{"formula": "BrPbSeTl", "sg": "R3m", "xc": "DD-PBE0", "calculated band gap [eV]": 1.38}